ZrAgGa (space group Amm2)
functional: DFT-r2SCAN
D_calc: 8.148 g/cm³
mean nearest-neighbour (NN) spacing: 2.737 angstrom
lattice parameter a: 3.140 angstrom
b: 4.490 angstrom
lattice constant c: 7.772 angstrom
average of the 14 shortest interatomic distances from the Zr site: 3.046 angstrom

Sr2MnO3 (space group Immm), +0.5% uniaxial strain parallel to [010]
functional: rigid-ion Morse (force field)
remark: doubtful: it relaxed to a cell whose proportions differ from the given one's by over 8%
wavenumber of the lowest-lying optical phonon at the Brillouin zone centre (negative if imaginary): -39.10 cm⁻¹